{"formula": "tetragonal ordered CuS0.8Te0.2", "sg": "I-4, no. 82", "xc": "WC", "density of electronic states g(E) within roughly 0.2 eV on either side of the Fermi level [states/eV per atom]": 0.780}
{"formula": "trigonal As1 Au2 Ca2 Sb1", "sg": "P3m1, no. 156", "xc": "DFT (LDA)", "remark": "doubtful: it includes the strain energy of another functional's geometry", "ΔEf [eV atom⁻¹]": -0.86}
{"formula": "orthorhombic ordered Ta0.5Nb0.5", "sg": "Pmm2, no. 25", "xc": "DFT-r2SCAN", "mass density [g/cc]": 12.61, "⟨dNN⟩ [Å]": 2.858, "a-axis lattice constant [Å]": 4.664, "unit-cell parameter b [Å]": 4.671, "unit-cell parameter c [Å]": 6.619}
{"formula": "orthorhombic B4 Co3 Fe1", "sg": "Pmm2, no. 25", "xc": "DFT-r2SCAN", "magnetic moment per atom [μB/atom]": 0.04}
{"formula": "monoclinic Ag1 Cu5 Ni2", "sg": "C2/m, no. 12", "case": "+3% uniaxial strain parallel to [001]", "xc": "DFT-r2SCAN", "density of electronic states g(E) within roughly 0.2 eV on either side of the Fermi level [states/eV per atom]": 0.472, "spin polarization near the Fermi level [%]": -26.60, "largest local magnetic moment (spin contribution) [Bohr magnetons]": 0.440, "elastic strain energy [meV per atom]": 5.331, "uniaxial stress σ (positive in tension) [GPa]": 4.713}
{"formula": "rhombohedral Bi1 La1 O6 Sn2", "sg": "R-3, no. 148", "case": "+1% uniaxial strain parallel to [11-20]", "xc": "DFT-r2SCAN", "elastic strain energy [meV per atom]": 0.230, "uniaxial stress σ (positive in tension) [GPa]": 0.553}
{"formula": "tetragonal Ge2 S1 Se3 Sn2", "sg": "I4/mmm, no. 139", "case": "under an applied pressure of 3 GPa", "xc": "DFT-r2SCAN", "a-axis lattice constant [Å]": 5.684, "unit-cell parameter c [Å]": 11.41, "mass density [g/cc]": 5.870, "⟨dNN⟩ [Å]": 2.818, "minimum distance from S to its nearest neighbors [Å]": 2.779, "longest S–X distance (X = first-shell neighbor) [Å]": 2.842}
{"formula": "Cs2Ba2STe2", "sg": "C2/m", "xc": "DFT-PBEsol", "ΔEf [eV atom⁻¹]": -1.41}
{"formula": "trigonal Cd3 Hg2 Te6 Zn1", "sg": "P3m1, no. 156", "case": "+1.6% biaxial strain parallel to (0001)", "xc": "DFT-r2SCAN", "elastic strain energy [meV per atom]": 3.767, "mean in-plane stress σ∥ (positive = tensile) [GPa]": 1.159}
{"formula": "LaPd4Ag", "sg": "F-43m", "xc": "DFT (LDA)", "calculated electronic band gap [eV]": 0.00}
{"formula": "orthorhombic Au5 In2 Ni1", "sg": "Pmm2, no. 25", "xc": "PBEsol+DMFT", "largest persistent d-electron local moment in the paramagnet [Bohr magnetons]": 0.220, "max. instantaneous d moment [Bohr magnetons]": 0.990, "QP mass enhancement": 1.410}
{"formula": "hexagonal Sn1 Sr1 Zn1", "sg": "P-6m2, no. 187", "xc": "DFT-r2SCAN", "V/N [Å^3/atom]": 28.6}